Computed values

| crystal | space group | theory | formation enthalpy [eV atom⁻¹] |
|---|---|---|---|
| orthorhombic LiCu$_{2}$P | Cmcm | r2SCAN meta-GGA | -0.32 |
| orthorhombic Ti$_{6}$BiSb | Pmna | DFT (PBE) | -0.26 |